DFT results

With r2SCAN+rVV10, we obtain for MeNHNH2 adsorbed on α-cristobalite SiO2(101) with 4.9 single silanols per nm² (not dissociated, surface concentration 0.61E14 cm-2) a closest H···N hydrogen-bonding contact, surface O-H as donor of 1.69 Å and a largest adsorption-induced change in C-N bond length of 0.010 Å.